First-principles data

| compound | case | theory | remark | ¹¹⁵In C_Q [MHz] |
|---|---|---|---|---|
| am-InGaZnO4 | In atom (bonded to 5 O; to 6 O without the defect; 2.37 Å from the defect) at an O vacancy (charge 0; the missing O was bonded to 1 In, 2 Ga and 1 Zn; nearest metals Ga at 1.5 Å, Ga at 1.7 Å, Zn at 2.2 Å, In at 2.4 Å and Ga at 3.5 Å) | HSE06 on r2SCAN geometries | such values missed their lab check, which had only other elements; a learned potential made the glass; the sign means little, as η is near 1 | -266 |